Calculated properties

With r2SCAN+rVV10, we obtain for the band of the symmetric C-H stretch of CH3 bonded to Si (3 modes per cell) at the reacting site before the step O-SiMe3* + AlCl3 → O-AlCl2* + SiMe3Cl (earlier: SiMe3(NMe2) binds at O-H and loses NMe2 as HNMe2) on Q³ α-cristobalite SiO₂(101) surface (4.9 SiOH nm⁻²) (1.6 nm² surface cell) a mean length of the stretching bonds of 1.095 Å and a Cartesian force constant between the bond's two atoms (along the bond) of 30.0 eV/Å².